formula; space group; theory; formation energy per atom [eV/atom]
Ti2Ni2In; P4/mbm; GGA-PBEsol; -0.44